With r2SCAN-L, we obtain for Ag4Nb (#166) (remark: doubtful: it includes the strain energy of another functional's geometry) an enthalpy of formation of 0.1 eV per atom.
With HISS, we obtain for ZnGa2SnN4 (Pm) a theoretical direct gap E_g,dir of 2.455 eV and a hole effective mass (harmonic mean over directions) of 0.588 mₑ.
With PBEsol, we obtain for Sn2PdCa (#62) a volume per atom of 23 Å³/atom.
With r2SCAN+rVV10, we obtain for PtSi2O4 (P21/c) a hole effective mass (harmonic mean over directions) of 0.657 mₑ.
Calculations on CoPtPdTe6 (#149) with HSE06 (remark: doubtful: it includes the strain energy of another functional's geometry) yield an enthalpy of formation of -0.4 eV per atom.
With mBJ, we obtain for Cu2ScYTe4 (#10) a hole effective mass (harmonic mean over directions) of 0.390 mₑ and a median of the optical transition energies of 3.296 eV.
Calculations on InMnVF6 (P312) with WC yield a net spin moment of 0.8 μB/atom.
Calculations on Al4Cr3 (#139) (-2.4% biaxial strain in the (001) plane) with PBEsol yield a net spin moment of 0.3 μB/atom.
Calculations on half-Heusler SnPtU with HSE06 yield a net spin moment of 0.7 μB/atom.
In the lab, PtMn3 (phase not stated) shows an ordered moment of 3 μB (for Mn, 77 K, atomically ordered). Calculations on PtMn3 (#223) with MS0 (remark: not the ground state) yield a density of states within about 0.2 eV of the Fermi energy of 0.926 states/eV per atom, a spin polarization P close to the Fermi level of 21.48 % and a largest atomic spin magnetic moment of 1.790 μ_B.
Calculations on ordered Zn0.5Cd0.5Te (#115) (+3% uniaxial strain along [110], other dimensions held) with r2SCAN yield a mean nearest-neighbour distance of 2.753 angstrom, a minimum first-shell coordination distance d_min of Cd of 2.843 angstrom and a first-shell Cd bond distance (max.) of 2.848 angstrom.
Calculations on AlTa3C4 (C2/m) with MACE-MPA-0 (machine-learned potential) yield an enthalpy of formation of -0.4 eV per atom.
Calculations on RuN3O3Br (#186) (on the lattice of FeN3O3Br) with r2SCAN+D3(BJ) yield an average electron effective mass of 7.50 mₑ.
With PBEsol, we obtain for ZnCd4Se5 (I-4) a volume per atom of 27 Å³/atom.
Calculations on NbCu3 (Pm-3m) with LDA (remark: doubtful) yield a net spin moment of 0.0 μB/atom.
Calculations on lithium hexafluorotantalate (#132) with HSE06 yield a compression modulus of 30 GPa.